Simulation summary

compound; symmetry; case; method; calculated smallest direct gap [eV]
GaAl4P5; Cm; (001) plane strained biaxially by -1%; PBE0@PBE; 3.502